First-principles data

At the harmonic transition-state theory on optB88-vdW//rev-vdW-DF2 level, the decomposition of surface-bound SiH<sub>3</sub>N(CH<sub>3</sub>)<sub>2</sub> to surface-bound SiH<sub>2</sub>N(CH<sub>3</sub>)<sub>2</sub> and H on Si-terminated PtSi(011) (b < a < c) bearing an Si precoverage of 15.8 per nm² (surface cell area 1.58 nm²) (remark: the same calculation in rev-vdW-DF2 missed its lab check on clean surfaces' barriers; the surface itself rearranges; the search may have missed a lower arrangement of the layer; may be too fast, as any rise to the separated fragments isn't counted) shows a log10 of the forward rate constant in s⁻¹ at 200 °C of 4.9, a log10 of the forward rate constant in s⁻¹ at 300 °C of 6.2, a log10 of the forward rate constant in s⁻¹ at 400 °C of 7.2 and a reactive sticking coefficient at 300 °C (log10) of -2.0.

According to harmonic transition-state theory on RPBE//rev-vdW-DF2, the surface reaction AlF(ads) → Al(ads) + F(ads) on Rh(100) has a log10 of the forward rate constant in s⁻¹ at 200 °C of -11.2, a log10 of the forward rate constant in s⁻¹ at 300 °C of -7.1, a log10 of the forward rate constant in s⁻¹ at 400 °C of -4.1, a log10 of the reverse rate constant in s⁻¹ at 300 °C, per site at unit coverages of 9.8 and a reactive sticking coefficient at 300 °C (log10) of 0.0.